## AlY<sub>2</sub>N<sub>3</sub> (space group P-3m1, no. 164), same cell size and shape as Sc<sub>2</sub>AlN<sub>3</sub>
DFT (PBEsol) results
bulk modulus: 372 GPa

## CaIn2PbBr6 (space group R3), +3% uniaxial strain along [0001]
r2SCAN meta-GGA results
mean transverse strain: -0.912 %

## HfTaCN (space group R3m, no. 160)
HSE06 hybrid DFT results
theoretical band gap: 0.00 eV

## NiP (space group Cmcm, no. 63), same cell size and shape as MoP
r2SCAN+SOC results
density of states within about 0.2 eV of the Fermi level: 0.482 states/eV per atom
mean Fermi velocity: 5.203 10⁵ m/s

## Al<sub>3</sub>InP<sub>2</sub>As<sub>2</sub> (space group Amm2, no. 38)
MS0 results
volume: 23.0 Å³ per atom

## Ca2OBrI (space group C2/m)
r2SCAN meta-GGA results
density: 3.553 g/cm³
mean distance to the nearest neighbour: 2.510 Å
lattice constant a: 14.96 Å
lattice constant b: 4.185 Å
lattice constant c: 9.259 Å
β of the conventional cell: 102.3 °

## MnFe (space group P4/mmm)
r2SCAN meta-GGA results
density of states within about 0.4 eV of the Fermi level: 1.460 states/eV per atom
shear modulus (Hill average): 163.6 GPa
Young's modulus (Hill average): 418.2 GPa
Poisson's ratio (Hill average): 0.278
longitudinal speed of sound in a polycrystal: 7.671 km/s
transverse speed of sound in a polycrystal: 4.253 km/s

## TlZr<sub>4</sub>Sc (space group Cmmm, no. 65)
WC results
theoretical band gap: 0.00 eV

## CuAg<sub>3</sub> (space group P6<sub>3</sub>/mmc, no. 194), same cell size and shape as Pt<sub>3</sub>Cu
r2SCAN meta-GGA results
density of states within about 0.2 eV of the Fermi level: 0.298 states/eV per atom

## PdK<sub>2</sub>ClBr<sub>3</sub> (space group Amm2, no. 38)
DFT-LDA results
theoretical band gap: 1.01 eV

## AlFrTe<sub>2</sub> (space group P6<sub>3</sub>/mmc, no. 194)
HSE06 hybrid DFT results
remark: without LO-TO splitting
top optical phonon: 305 cm⁻¹

## CoMnB (space group Ima2, no. 46)
r2SCAN+rVV10 results
net moment: 1.35 μB per atom

## ZnNi<sub>2</sub>Au (space group I-4m2, no. 119), same cell size and shape as AuCu<sub>2</sub>Zn
MACE-MPA-0 (machine-learned potential) results
remark: without LO-TO splitting
top optical phonon: 168 cm⁻¹

## Pb<sub>3</sub>BaO<sub>4</sub> (space group I4mm, no. 107), uniaxial strain ε = +1.5% along [100]
DFT-LDA results
theoretical smallest direct gap: 2.039 eV

## zinc-blende InP (space group F-43m), +5.4% shear strain between [001] and [110]
vdW-DF-cx results
theoretical band gap: 0.33 eV
experiment: unstrained InP (sphalerite, F-43m): band gap 1.35 eV (at Γ)

## SnTaHf<sub>2</sub> (space group Ama2, no. 40)
r2SCAN+D3(BJ)+SOC results
density of states within about 0.4 eV of the Fermi level: 1.087 states/eV per atom
energy of mixing from Hf3Sn and Ta3Sn in the Pm-3n structure: 48.99 meV/atom